First-principles data

## magnesium boronitride in P4/mmm, P = 15 GPa
B1WC results
calculated smallest direct gap: 1.424 eV